First-principles data

| compound | system | functional | remark | result |
|---|---|---|---|---|
| non-crystalline Si₃N₄ with 4.3 surface NH₂ and 4.3 surface NH per square nanometer | reaction SiMe2Cl2 → SiC2H6Cl* + Cl* (SiMe2Cl2 = dichlorodimethylsilane), 10 Pa gas pressure, 1.16 nm² cell | transition-state theory on rev-vdW-DF2//r²SCAN+rVV10 | this method missed its lab check on sticking probabilities; its edge-sharing tetrahedra may be unusually reactive; one patch of a glass that a learned potential made; the product can fall back, so it assumes a further step that takes 1 s; the slab has a lower form; with estimated vibrations | log10 of the net turnover frequency in s⁻¹ at 150 °C, neglecting competing reactions -5.3; log10 of the net turnover frequency in s⁻¹ at 250 °C, neglecting competing reactions -6.8; log10 of the net turnover frequency in s⁻¹ at 350 °C, neglecting competing reactions -7.9; log10 of the net turnover frequency in s⁻¹ at 450 °C, neglecting competing reactions -8.7 |
| clean TiN(100) | reaction [C4H7O]* + Hf(NMe2)4 → NMe2* + [C4H7O]Hf(NMe2)3* (Hf(NMe2)4 = tetrakis(dimethylamido)hafnium) at a full inhibitor layer of butanal (bound by butanal → C4H7O* + ½ H2; 5.6 per nm²), 10 Pa gas pressure, 1.78 nm² cell | transition-state theory on rev-vdW-DF2//r²SCAN+rVV10 | not checked against measurements; from a constrained structure, not a true saddle; the final products' energy is unknown; with estimated vibrations | log10 of the net turnover frequency in s⁻¹ at 150 °C, neglecting competing reactions -47.7; log10 of the net turnover frequency in s⁻¹ at 250 °C, neglecting competing reactions -40.0; log10 of the net turnover frequency in s⁻¹ at 350 °C, neglecting competing reactions -34.8 |
| amorphous SiO2 with 4.1 OH per nm² | reaction O-H* + Ru(acac)3 → O-Ru(acac)2* + Hacac (Ru(acac)3 = tris(acetylacetonato)ruthenium) at a full inhibitor layer of acetic acid (bound by AcOH + OH* → C2H3O2* + H2O; 3.4 per nm²), less one molecule per cell,, 1.45 nm² cell, gas at 10 Pa | transition-state theory on optB88-vdW//r²SCAN+rVV10 | not checked against measurements; crowded by its periodic images; from a constrained structure, not a true saddle; one patch of a glass that a learned potential made; the slab has a lower form; the top may be a constrained point on the way into the layer; with estimated vibrations | log10 of the net turnover frequency in s⁻¹ at 150 °C, neglecting competing reactions -10.4; log10 of the net turnover frequency in s⁻¹ at 250 °C, neglecting competing reactions -7.2; log10 of the net turnover frequency in s⁻¹ at 350 °C, neglecting competing reactions -6.8 |
| bare (110) face of molybdenum | reaction MoOCl4 → MoOCl4* (between the inhibitors) at a full inhibitor layer of butanal (bound by butanal → C4H7O* + ½ H2; 5.9 per nm²), less one molecule per cell,, 10 Pa gas pressure, 1.54 nm² cell | transition-state theory on rev-vdW-DF2//r²SCAN+rVV10 | not checked against measurements; from a constrained structure, not a true saddle; other bonds change too; the adsorbed precursor is ionized, so this holds only at about one per cell; the product can fall back, so it assumes a further step that takes 1 s; the top may be a constrained point on the way into the layer; with estimated vibrations | log10 of the net turnover frequency in s⁻¹ at 250 °C, neglecting competing reactions -0.4; log10 of the net turnover frequency in s⁻¹ at 400 °C, neglecting competing reactions -2.4; log10 of the net turnover frequency in s⁻¹ at 550 °C, neglecting competing reactions -4.4 |
| amorphous Al₂O₃ film surface with an areal OH density of 7.2/nm² | reaction O-[C2H6ClSi]* + MoO2Cl2 → O-MoOCl2(O[C2H6ClSi])* at a full inhibitor layer of dichlorodimethylsilane (bound by SiMe2Cl2 + H* → SiC2H6Cl* + HCl; 3.6 per nm²), less one molecule per cell,, 10 Pa gas pressure, 1.11 nm² cell | transition-state theory on HSE06-D3(BJ)//r²SCAN+rVV10 | not checked against measurements; one patch of a glass that a learned potential made; the product can fall back, so it assumes a further step that takes 1 s; the slab has a lower form; with estimated vibrations | log10 of the net turnover frequency in s⁻¹ at 250 °C, neglecting competing reactions -3.8; log10 of the net turnover frequency in s⁻¹ at 400 °C, neglecting competing reactions -5.4; log10 of the net turnover frequency in s⁻¹ at 550 °C, neglecting competing reactions -7.0 |
| bare (110) face of copper | reaction Hf(NMe2)4 → Hf(NMe2)3* + NMe2* (Hf(NMe2)4 = tetrakis(dimethylamido)hafnium) at a full inhibitor layer of butanethiol (bound by BuSH → C4H9S* + ½ H2; 5.6 per nm²), 10 Pa gas pressure, 1.08 nm² cell | transition-state theory on r²SCAN+rVV10 | not checked against measurements; a surface atom is drawn up, over an unknown barrier; from a constrained structure, not a true saddle; the final products' energy is unknown; the inhibitors move aside, over an unknown barrier; with estimated vibrations | log10 of the net turnover frequency in s⁻¹ at 150 °C, neglecting competing reactions -50.1; log10 of the net turnover frequency in s⁻¹ at 250 °C, neglecting competing reactions -41.6; log10 of the net turnover frequency in s⁻¹ at 350 °C, neglecting competing reactions -35.7 |
| amorphous HfO₂ film surface with an areal OH density of 6.7/nm² | reaction Hf(NMe2)4 → HfC8H24N4(H)* (in which the surface's O-H bond parts, with what it took from the surface in brackets; Hf(NMe2)4 = tetrakis(dimethylamido)hafnium) at a full inhibitor layer of butylphosphonic acid (bound by BuPO3H2 + OH* → PC4H10O3* + H2O; 3.3 per nm²), 10 Pa gas pressure, 1.19 nm² cell | transition-state theory on optB88-vdW//r²SCAN+rVV10 | not checked against measurements; a product has no bond to the surface, and might desorb; an unconfirmed saddle; one patch of a glass that a learned potential made; the product can fall back, so it assumes a further step that takes 1 s; with estimated vibrations | log10 of the net turnover frequency in s⁻¹ at 150 °C, neglecting competing reactions -21.7; log10 of the net turnover frequency in s⁻¹ at 250 °C, neglecting competing reactions -21.5; log10 of the net turnover frequency in s⁻¹ at 350 °C, neglecting competing reactions -21.4 |
| bare (110) face of tungsten | reaction MoOCl4 → MoOCl3* + Cl* at a full inhibitor layer of acetylacetone (enol) (bound by Hacac → C5H7O2* + ½ H2; 2.7 per nm²), less one molecule per cell,, 10 Pa gas pressure, 1.48 nm² cell | transition-state theory on rev-vdW-DF2//r²SCAN+rVV10 | not checked against measurements; other bonds change too; the product can fall back, so it assumes a further step that takes 1 s; with estimated vibrations | log10 of the net turnover frequency in s⁻¹ at 250 °C, neglecting competing reactions 1.6; log10 of the net turnover frequency in s⁻¹ at 400 °C, neglecting competing reactions 1.3; log10 of the net turnover frequency in s⁻¹ at 550 °C, neglecting competing reactions 1.0 |